Simulation summary

low-density a-InGaZnO$_4$ model with ρ = 5.53 g·cm⁻³, O atom (bonded to 1 In, 1 Ga and 2 Zn; to 1 Ga and 2 Zn without the defect; 3.66 Å from the defect) at an O vacancy holding one H (charge +1; as H on metal; the missing O was bonded to 1 In, 2 Ga and 1 Zn; nearest metals Ga at 1.7 Å, In at 2.5 Å, Ga at 2.6 Å, Zn at 2.7 Å and Ga at 3.4 Å)
functional: HSE06 on r2SCAN geometries
remark: such values missed their lab check; a learned potential made the glass
¹⁷O C_Q: 5.37 MHz

amorphous In-Ga-Zn-O (In:Ga:Zn = 3:1:1), O atom (bonded to 2 In and 2 Zn; 3.32 Å from the defect) at an O vacancy (charge +2; the missing O was bonded to 4 In; nearest metals In at 2.3 Å, In at 2.4 Å, In at 2.5 Å, In at 2.6 Å and In at 3.6 Å)
functional: HSE06 on r2SCAN geometries
remark: such values missed their lab check; a learned potential made the glass
¹⁷O C_Q: -3.68 MHz

amorphous indium-gallium oxide (1:1 In:Ga), O atom (bonded to 2 In and 2 Ga at 1.94 to 2.42 Å), defect-free, melt-quenched sample 1
functional: r2SCAN with semicore states
remark: such values missed their lab check; a learned potential made the glass
¹⁷O C_Q: 2.99 MHz

amorphous In-Ga-Zn oxide (In:Ga:Zn = 1:2:1), O atom (bonded to 2 Ga and 1 Zn at 1.87 to 2.03 Å), defect-free, quenched sample 3
functional: HSE06 on r2SCAN geometries
remark: such values missed their lab check; a learned potential made the glass
¹⁷O C_Q: 4.83 MHz

amorphous In-Ga-Zn oxide (In:Ga:Zn = 3:1:2), O atom (bonded to 2 In, 1 Ga and 1 Zn at 1.85 to 2.37 Å), defect-free, quenched sample 5
functional: r2SCAN with semicore states
remark: such values missed their lab check; a learned potential made the glass
¹⁷O C_Q: -3.45 MHz

amorphous In-Ga-Zn oxide (In:Ga:Zn = 5:1:6), O atom (bonded to 3 In and 1 Ga; to 2 In and 1 Ga without the defect; 3.30 Å from the defect) at interstitial H (charge -1; as a hydroxyl; nearest metals In at 2.6 Å, In at 2.7 Å, In at 2.7 Å, Zn at 2.8 Å and Ga at 2.9 Å)
functional: HSE06 on r2SCAN geometries
remark: such values missed their lab check; a learned potential made the glass; metals trap two of the electrons, and in HSE06 such forms are almost never as stable as charge +1; includes a lasting rearrangement of the glass
¹⁷O C_Q: 2.36 MHz

amorphous In-Zn oxide (In:Zn = 1:1), O atom (bonded to 3 In and 1 Zn at 2.09 to 2.22 Å), defect-free, quenched sample 4
functional: HSE06 on r2SCAN geometries
remark: such values missed their lab check; a learned potential made the glass
¹⁷O C_Q: -2.16 MHz

amorphous In-Ga-Zn-O (In:Ga:Zn = 3:2:1), O atom (bonded to 3 In and 1 Zn; 2.77 Å from the defect) at an O vacancy (charge +2; the missing O was bonded to 3 In and 1 Ga; nearest metals In at 2.1 Å, In at 2.5 Å, In at 2.5 Å, Ga at 2.8 Å and Ga at 3.7 Å)
functional: r2SCAN
remark: such values missed their lab check; a learned potential made the glass
¹⁷O C_Q: 2.70 MHz
EFG tensor asymmetry: 0.29